First-principles data

Ca₄RuAg (C2/c, monoclinic) by r²SCAN → volume per atom 29.2 Å^3/atom
LaIrBN (P4/nmm, tetragonal) by r²SCAN → volume per atom 14.2 Å^3/atom